formula & symmetry & functional & result \\
\hline
C₄H₁₂N₂O₁₀P₂V₂ & P2₁/c & r²SCAN+U+rVV10 & B/G 2.25; longitudinal sound velocity v_L 5.69 km/s; v_t 3.00 km/s; mean sound velocity v_m 3.36 km/s; Θ_D 483 K; minimum phonon thermal conductivity 1.5 W/mK \\
BaWF₇ & P2₁/m & r²SCAN+U & slope of E_g versus pressure -5.7 meV/GPa; calculated bandgap volume deformation potential α_V 0.26 eV; calculated volume deformation potential of the minimum direct band gap 0.41 eV; normalized volume derivative of the magnetic moment, (V/M)(dM/dV) 0.03; bulk modulus 46.1 GPa \\
SnNb(PO₄)₃ & R3c & r2SCAN & effective mass of conduction electrons within the a–b plane 3.0 m₀; c-axis electron effective mass 2.7 m₀ \\
Ba₆Rh₂Au & C2/m & r2SCAN & interband contribution to ε_2 at 3 eV 7.3; interband contribution to ε_2 at 5 eV 3.2 \\
Sn₃SeS₂ & C2/c & r²SCAN+rVV10 & normalized first moment of the occupied S 3p projected density of states about E_F -3.97 eV \\
Er₂Mg₃Ru & P4/mmm & r2SCAN & optical reflectivity R at 450 nm 65 %; optical reflectivity R at 550 nm 66 %; optical reflectivity R at 633 nm 68 %; optical reflectivity R at 650 nm 68 % \\
RhCu₃Al₄ & P4/mmm & r2SCAN & mean atoms-in-molecules (AIM) charge on Rh -2.42 e; mean atoms-in-molecules (AIM) charge on Cu -1.44 e; mean atoms-in-molecules (AIM) charge on Al 1.68 e \\
La₈RhIrPt₂ & P2/m & r2SCAN & worst-axis ρ_0λ 41.1 ×10⁻¹⁶ Ω m² \\
K4InPu3O12 & I4/mmm & r²SCAN shifted to the HSE06 gap & refractive index in the long-wavelength limit 2.28; high-frequency dielectric constant 5.18; refractive index n (λ = 589 nm) 2.77; static electronic birefringence 0.052; Δn(589 nm) 0.362; direct absorption edge (α = 1 μm⁻¹) 2.04 eV \\
BiTeAt & P3m1 & r²SCAN+rVV10 & shortest Bi–Te bond length 3.05 angstrom; shortest Bi–At bond length 3.34 angstrom \\
Cu₃Co₃Te₈ & R-3m & r2SCAN & real dielectric function ε_1(633 nm) 2.5; ε_2 at 633 nm 17 \\
Cr₂(PO₄)₃ & R-3c & r²SCAN+U & mean atoms-in-molecules (AIM) charge on Cr 2.24 e; mean atoms-in-molecules (AIM) charge on P 3.92 e; mean atoms-in-molecules (AIM) charge on O -1.35 e \\
WMo3S8 & P-6m2 & GW (G0W0@r²SCAN) & calculated band gap E_g 1.44 eV \\
Rb₂GaAs₂ & P2₁/c & r²SCAN+rVV10 & normalized first moment of the occupied As 4s projected density of states about the VBM -10.10 eV; As 4p PDOS per atom integrated over occupied states 4.0; normalized first moment of the occupied As 4p projected density of states about the VBM -1.98 eV \\
Ag₃In₂GaSe₆ & C2 & r²SCAN+rVV10 shifted to the HSE06 gap & refractive index n_b at 589 nm 2.85; n(589 nm) at 5° from the a axis 2.96; refractive index at 589 nm for light polarized nearly perpendicular to the ab plane 2.97 \\
BiMnO3 & P21/c & r²SCAN+U & Bi 6s PDOS per atom integrated over occupied states 1.8; normalized first moment of the occupied Bi 6s projected density of states about the VBM -9.43 eV; Bi 6p PDOS per atom integrated over occupied states 1.3; normalized first moment of the occupied Bi 6p projected density of states about the VBM -4.69 eV; Mn 3d PDOS per atom integrated over occupied states 4.9; normalized first moment of the occupied Mn 3d projected density of states about the VBM -4.18 eV \\